4H-Ag(0001) surface (11.8 Å slab) was studied in r²SCAN, where its density of states within about 0.2 eV of the Fermi energy equals 0.269 states/eV per atom.